First-principles data

ScZrIrAg (F-43m) was studied in PBEsol, where its minimum optical phonon frequency ω_min at the Γ point (imaginary modes negative) equals 75.49 cm-1.
MgZrRhZn (F-43m) was studied in r2SCAN-L, where its density of states N(E) averaged over approximately E_F ± 0.2 eV equals 0.691 states/eV per atom and its mean Fermi velocity ⟨v_F⟩ equals 4.173 10⁵ m/s.
Fe2Pd6Ag (C2/m) was studied in HSE06, where its density of states N(E) averaged over approximately E_F ± 0.2 eV equals 0.382 states/eV per atom, its DOS spin polarization near E_F equals -44.19 % and its maximum local spin moment equals 3.657 μ_B.
Within r2SCAN, Ni6Au2SnPb11 (Pm) is found to have a cell volume per atom of 22.3 Å³/atom.
Within AM05, Li6AgPdGa4Al6 (P-62m) (remark: doubtful: it includes the strain energy of another functional's geometry) is found to have a ΔE_mix vs. P-62m Li3PdGa2Al3 and P-62m Li3AgGa2Al3 of 0.295 meV atom⁻¹.
Within PBEsol, the TaIrGe (110) surface (F-43m) (slab thickness = 10.5 Å) is found to have a work function Φ of 4.56 eV.
Within PBEsol, Ta substituting for Pu (Ta_Pu) in SrPuO4 (R-3m) (1 in every 4 substituted) is found to have a c of 17.63 angstrom, a mean distance between the dopant and its 2 nearest neighbours of 1.899 angstrom and an atomic volume change ΔΩ/Ω_0 of 5.266 %.
the zircon lutetium vanadate (100) surface (slab thickness = 7.0 Å) was studied in HISS+SOC, where its ionisation energy equals 9.18 eV.
Within HSE06, Hf2RhNiCu2Al2 (P-4m2) is found to have a density of states N(E) averaged over approximately E_F ± 0.4 eV of 0.405 states/eV per atom.
the Y5Ir4Ni (110) surface (P4/mmm) (slab thickness = 4.7 Å) was studied in GAM (remark: doubtful: it includes the strain energy of another functional's geometry), where its surface energy σ equals 1.26 J/m2.
the scandium nickel borocarbide (100) surface (I4/mmm) (slab thickness = 8.4 Å) was studied in r2SCAN+rVV10, where its density of states N(E) averaged over approximately E_F ± 0.2 eV equals 0.559 states/eV per atom.
A neutral K vacancy in KAt (Fm-3m) (32-atom cell) was studied in r2SCAN, where its total magnetic moment per cell equals 0.911 μ_B and its maximum local spin moment equals 0.092 μ_B.
The (10-11) surface of V2Pd2C (R-3m) (4.9 Å film) was studied in HSE12s, where its theoretical band gap E_g equals 0.00 eV.
Within LDA, the (100) surface of Sr2AgAl (P21/m) (11.9 Å film) is found to have a density of states N(E) averaged over approximately E_F ± 0.2 eV of 0.756 states/eV per atom.
Within HSE06, Ni8B3C (P422) is found to have a density of states N(E) averaged over approximately E_F ± 0.4 eV of 0.361 states/eV per atom.
Within PBEsol, Co substituting for Ru (Co_Ru) in ZrRuIrAl (F-43m) (1 in every 8 substituted) (remark: doubtful) is found to have a total magnetic moment per cell of 0.481 μ_B and a maximum local spin moment of 0.522 μ_B.
YTaN2O (Pmc2_1) was studied in r2SCAN, where its directionally averaged hole effective mass (harmonic mean) equals 0.910 m_e, its shear modulus (VRH average) equals 73.52 GPa, its Hill-averaged Young's modulus equals 194.5 GPa, its Poisson's ratio ν_H in the Hill approximation equals 0.323, its isotropic aggregate V_P equals 5.923 km/s and its transverse sound velocity v_t of the polycrystalline aggregate equals 3.031 km/s.
ordered Sr0.5Ca0.5CrO4 (C2/m) was studied in r2SCAN, where its theoretical band gap E_g equals 2.75 eV.
Within PBEsol, a neutral Ge vacancy (V_Ge) (4-fold site) in La2Pd4InGe3 (P-4m2) (30-atom cell, chemical potentials of the pure elements) is found to have a formation enthalpy of 2.06 eV.
Within r2SCAN, Cs4IrRhBr10 (I4/mmm) is found to have a net spin moment of 0.03 μB/atom.
Within PET-MAD-S 1.6 (machine-learned potential), neutral H in an interstitial position (H_i) in Ba2Au4Zn3Ga (P-4m2) (30-atom cell, chemical potentials of the pure elements) is found to have a formation enthalpy of 0.27 eV.
A neutral Cl self-interstitial (Cl_i) in manganese(IV) chloride (C2/c) (30-atom simulation cell) was studied in vdW-DF-C09, where its total magnetic moment per cell equals 19 μ_B and its maximum local spin moment equals 3.635 μ_B.
Within LDA, a free-standing 2D crystal of InSbGeTe4 (R3m) (2 layers thick) (remark: doubtful) is found to have an ionisation energy of 5.43 eV.
Within r2SCAN, the Pd4Au5 (100) surface (I4/mmm) (slab thickness = 8.5 Å) is found to have an avg. NN distance r_NN of 2.772 angstrom, a film thickness t from the outermost nuclear positions of 7.085 angstrom and a minimum distance between any two atoms of 2.758 angstrom.